Simulation summary

With r²SCAN with spin-orbit coupling, we obtain for rhombohedral AuScS$_{2}$ [#166] an electronic band gap E$_{g}$ at the r²SCAN+SOC level of 1.19 eV.